First-principles data

* Rb2Cu2ThSe4 (C2/m), neutral Cu monovacancy: r²SCAN M_tot(with vacancy) − M_tot(pristine) 0.00 μB
* GaGeSe (R-3m), neutral Se monovacancy: r2SCANh M_tot(with vacancy) − M_tot(pristine) 0.00 μB
* Ga2GeS (I-42d), neutral S monovacancy: r2SCAN+rVV10 M_tot(with vacancy) − M_tot(pristine) 0.00 μB
* InGa7N8 (Cm), neutral N monovacancy: r²SCAN (remark: unsure) M_tot(with vacancy) − M_tot(pristine) 0.00 μB
* Tm2PbTe (R-3m), neutral Te monovacancy: r2SCAN+rVV10 (remark: 4f moments left out) M_tot(with vacancy) − M_tot(pristine) 0.00 μB
* AgZnGaS3 (I-42d), neutral Ag vacancy: r2SCAN+rVV10 M_tot(with vacancy) − M_tot(pristine) 0.00 μB
* chalcopyrite CuGaTe2, neutral Te monovacancy: r2SCAN+rVV10 M_tot(with vacancy) − M_tot(pristine) 0.00 μB
* RuIr2 (P-3m1), neutral Ir vacancy: r²SCAN M_tot(with vacancy) − M_tot(pristine) 0.00 μB
* NdBi2AuO4 (P4/mmm), neutral Bi monovacancy: r²SCAN (remark: 4f moments left out) M_tot(with vacancy) − M_tot(pristine) 0.00 μB
* Er2NpO6 (P42/mnm), neutral O monovacancy: r2SCAN+U (remark: 4f moments left out) M_tot(with vacancy) − M_tot(pristine) 2 μB
* V2IrB2 (Pnnm), neutral vanadium monovacancy: r²SCAN M_tot(with vacancy) − M_tot(pristine) 0.00 μB
* Sr3CaHf4O12 (Pm), neutral Hf vacancy: r²SCAN M_tot(with vacancy) − M_tot(pristine) 0.00 μB
* MgSiF6 (R-3), neutral Si monovacancy: r2SCAN+rVV10 M_tot(with vacancy) − M_tot(pristine) 2 μB
* Zr3GaC2 (P63/mmc), neutral Ga monovacancy: r²SCAN M_tot(with vacancy) − M_tot(pristine) 0.00 μB
* Zn5SeS4 (I-4m2), neutral Zn monovacancy: r²SCAN M_tot(with vacancy) − M_tot(pristine) 0.00 μB
* InZr3N2 (P63/mmc), neutral N monovacancy: r²SCAN M_tot(with vacancy) − M_tot(pristine) 0.00 μB
* In5As3S3 (Cm), neutral S vacancy: r²SCAN M_tot(with vacancy) − M_tot(pristine) 0.00 μB
* Y3Ni6Pb5 (Immm), neutral Ni monovacancy: r²SCAN M_tot(with vacancy) − M_tot(pristine) 0.65 μB
* GeSiO4 (Cmcm), neutral O monovacancy: HSE M_tot(with vacancy) − M_tot(pristine) 0.00 μB
* Ca2Au5Zn5 (Pmmm), neutral Ca monovacancy: r²SCAN M_tot(with vacancy) − M_tot(pristine) 0.00 μB
* Gd2V2O7 (P-1), neutral V vacancy: r2SCAN+U M_tot(with vacancy) − M_tot(pristine) -5 μB
* Mg2HgTe3 (I-4m2), neutral Mg monovacancy: r²SCAN M_tot(with vacancy) − M_tot(pristine) 0.00 μB
* NaWO3 (Pm-3m), neutral O monovacancy: r²SCAN M_tot(with vacancy) − M_tot(pristine) 0.00 μB
* HoCuW2O8 (P2/c), neutral O monovacancy: r²SCAN (remark: 4f moments left out) M_tot(with vacancy) − M_tot(pristine) 0.00 μB
* SrMo5O8 (P21/c), neutral Mo monovacancy: r²SCAN M_tot(with vacancy) − M_tot(pristine) 0.00 μB
* KNa2BN2 (I4/mmm), neutral N monovacancy: r²SCAN M_tot(with vacancy) − M_tot(pristine) 1 μB
* zinc-blende CdSe, neutral Cd monovacancy: r2SCAN+rVV10 M_tot(with vacancy) − M_tot(pristine) 0.00 μB
* Li2GeN2 (I-42d), neutral N monovacancy: r²SCAN M_tot(with vacancy) − M_tot(pristine) 1 μB
* ScInSe2 (R-3m), neutral Se monovacancy: r2SCAN+rVV10 M_tot(with vacancy) − M_tot(pristine) 0.00 μB
* Cu2ZnIn2S5 (Cm), neutral Zn vacancy: r²SCAN M_tot(with vacancy) − M_tot(pristine) 0.49 μB
* Sr4Ir6O19 (I23), neutral Sr monovacancy: r²SCAN M_tot(with vacancy) − M_tot(pristine) 0.74 μB
* MnTaO4 (P-1), neutral O monovacancy: r2SCANh M_tot(with vacancy) − M_tot(pristine) 2 μB